Computed values

| Crystal | System | Method | Remark | Vacuum level on the side the polarization points toward minus that on the opposite side [eV] |
|---|---|---|---|---|
| polar o-phase (Pca21) ZrO2 (001) film with 6 layers of metal ions and vacuum on both sides | P along c, adsorption of 1 NH2⁻ on the P+ surface and 1 H⁺ on the P− surface per 27 Å² | LDA on r²SCAN+rVV10 geometries | not checked against measurements; sensitive to the arrangement of H | -1.35 |